- Na2Cr2SnS6 (C2/m): r2SCAN NN Cr–S separation 2.42 Å, NN Sn–S separation 2.54 Å, NN Na–S separation 2.84 Å
- Rb2S2O3·H2O (C2/m): r2SCAN NN H–O separation 0.96 Å, NN S–O separation 1.47 Å, nearest-neighbour S–S distance 2.05 Å, NN Rb–O separation 2.85 Å
- Rb3Pm2ErS6 (C2/m): r2SCAN+rVV10 NN Er–S separation 2.75 Å, NN Pm–S separation 2.83 Å, NN Rb–S separation 3.29 Å
- LaRu2AsP (I4mm): r2SCAN NN Ru–P separation 2.31 Å, NN Ru–As separation 2.43 Å, NN La–As separation 3.27 Å
- C2H4ClF6OSb (P2_1/c): r2SCAN+rVV10 NN H–C separation 1.08 Å, NN C–O separation 1.25 Å, NN C–Cl separation 1.65 Å, NN Sb–F separation 1.89 Å
- BaCuZn2 (R3m): r2SCAN NN Cu–Zn separation 2.51 Å, nearest-neighbour Zn–Zn distance 2.55 Å, NN Ba–Cu separation 3.22 Å
- W2Fe5AlB2 (P4/mbm): r2SCAN NN Fe–B separation 2.02 Å, NN Fe–Al separation 2.42 Å, NN W–B separation 2.44 Å
- CsNa2Pu2Br7 (I4/mmm): r2SCAN+rVV10 NN Pu–Br separation 2.92 Å, NN Na–Br separation 2.96 Å, NN Cs–Br separation 4.09 Å
- Tl2SrNpF8 (Pmmm): r2SCAN NN Np–F separation 2.22 Å, NN Sr–F separation 2.48 Å, NN Tl–F separation 2.67 Å
- Zr2Ni (C2/m): r2SCAN nearest-neighbour Ni–Ni distance 2.53 Å, NN Zr–Ni separation 2.61 Å
- Pd6Ge2As (P-62m): r2SCAN NN Pd–Ge separation 2.47 Å, NN Pd–As separation 2.53 Å
- SrPbCl4 (I4_1/amd): r2SCAN+rVV10 NN Pb–Cl separation 3.01 Å, NN Sr–Cl separation 3.01 Å
- TiRuIrGa (F-43m): r2SCAN NN Ru–Ga separation 2.63 Å, NN Ti–Ir separation 2.63 Å, NN Ti–Ru separation 2.63 Å
- Cu2FeOCl2 (Cmc2_1): r2SCAN+U NN Fe–O separation 1.90 Å, NN Cu–O separation 1.95 Å, NN Cu–Cl separation 2.25 Å
- Ag2MgBr4 (I-42m): r2SCAN+rVV10 NN Mg–Br separation 2.51 Å, NN Ag–Br separation 2.68 Å
- Cu3Ag (Pmmn): r2SCAN nearest-neighbour Cu–Cu distance 2.50 Å, NN Cu–Ag separation 2.68 Å